Simulation summary

PBEsol ΔSCF on r2SCAN+rVV10 geometries run on bare Mo(110) slab, S atom (bonded to 4 Mo of the surface) of reacted H2S (split into S (on Mo) and 2 × H (on Mo)), coverage 0.89 per nm² (remark: other products may be lower) finished: S 2p3/2 BE (vs. EF, one-point calibration to experiment) = 161.81 eV
PBEsol ΔSCF on r2SCAN+rVV10 geometries run on Ru(0001), with a quarter layer of O in hcp hollows (2×2), S atom (in F3S; bonded to 3 F, and to Ru of the surface) of reacted SF4 (split into F3S (on Ru) and F (on Ru)), coverage 0.99 per nm² (remark: its lab check passed, but had no case like this; other products may be lower) finished: S 2p3/2 BE (vs. EF, one-point calibration to experiment) = 166.97 eV
PBEsol ΔSCF on r2SCAN+rVV10 geometries run on p(2×2) asymmetric-dimer reconstruction of clean Si(100), S atom (in FS; bonded to F, and to Si of the surface) of reacted SF4 (split into FS (on Si) and 3 × F (on Si)), coverage 0.85 per nm² (remark: its lab check passed, but had no case like this; other products may be lower; less sure, as electrons probably drifted into a level that the hole pulls down) finished: S 2p3/2 BE (vs. E_vac of the adsorbate-free surface, one-point calibration to experiment) = 168.02 eV
PBEsol ΔSCF on r2SCAN+rVV10 geometries run on amorphous SiO2 surface with OH at an areal density of 4.1 nm⁻², S atom (in O2S; bonded to 2 O, and to O of the surface) of reacted SO2 (inserted into a surface Si-O bond), coverage 0.69 per nm² (remark: its lab check passed, but had no case like this; one small patch, and a learned potential made the glass; the surface is metastable, as it has a lower form; other products may be lower) finished: S 2p3/2 BE (vs. E_vac of the adsorbate-free surface, one-point calibration to experiment) = 173.81 eV
HSE06 ΔSCF on r2SCAN+rVV10 geometries run on amorphous HfO2 surface with OH at an areal density of 6.7 nm⁻², S atom (in CH3O3S; bonded to 3 O and C) of reacted MeSO3H (split into CH3O3S (on Hf) and H (on O)), coverage 0.84 per nm² (remark: its lab check passed, but had no case like this; one small patch, and a learned potential made the glass; other products may be lower) finished: S 2p3/2 BE (vs. E_vac of the adsorbate-free surface, one-point calibration to experiment) = 172.97 eV